Compound  Space group  Case  Method  Remark  Result
Ag₂In₂Te₃S  C2  self-trapped hole  r2SCAN+rVV10  no self-trapped carrier was found  polaron binding energy 0.00 eV
barium zirconium borate  R3̄  self-trapped electron  r2SCAN  -  polaron binding energy 0.72 eV; trap level below the conduction band edge 2.09 eV; distortion energy E_dist 1.37 eV
Mg₂Zn₃SeS₄  I4̄m2  self-trapped hole  r2SCAN  -  polaron binding energy 0.07 eV; energy level above the valence band maximum 0.86 eV; distortion energy E_dist 0.79 eV
Cu₂HfTe₂S  C2/m  self-trapped electron  r2SCAN  no self-trapped carrier was found  polaron binding energy 0.00 eV
As2SO6  P21212  self-trapped hole  r2SCAN+rVV10  -  polaron binding energy 0.54 eV; energy level above the valence band maximum 2.64 eV; distortion energy E_dist 2.10 eV
tungsten dinitride  Fd3̄m  self-trapped electron  r2SCAN  no self-trapped carrier was found  polaron binding energy 0.00 eV
Bi14O16(SeO4)5  C2  self-trapped electron  r2SCAN  -  polaron binding energy 1.32 eV; trap level below the conduction band edge 2.88 eV; distortion energy E_dist 1.56 eV
YMoB₄  Pbam  self-trapped hole  r2SCAN  no self-trapped carrier was found  polaron binding energy 0.00 eV
Rb₂Na₃ReO₆  C2/m  self-trapped electron  r2SCAN  -  polaron binding energy 0.60 eV; trap level below the conduction band edge 1.51 eV; distortion energy E_dist 0.91 eV
SrCaSe₂  P4/nmm  self-trapped electron  r2SCAN+rVV10  no self-trapped carrier was found  polaron binding energy 0.00 eV
double perovskite Sr₂SmSbO₆  -  self-trapped hole  r2SCAN  -  polaron binding energy 0.67 eV; energy level above the valence band maximum 1.86 eV; distortion energy E_dist 1.19 eV
Ga₂SbP  I4̄2d  self-trapped electron  r2SCAN  no self-trapped carrier was found  polaron binding energy 0.00 eV